Simulation summary

Compound  System  Functional  Remark  Bulk-referenced electron affinity (average of the two surfaces) [eV]
slab model of the monoclinic Hf0.5Zr0.5O2 (010) surface (P21/c, free-standing, 6 cation layers)  Hf and Zr in alternate planes, with 2 HF taken up on each face per 27 Å² cell  one-shot HSE06 on r²SCAN+rVV10 orbitals and geometries  not checked against measurements; sensitive to the arrangement of H; the k-mesh can miss a band edge  2.87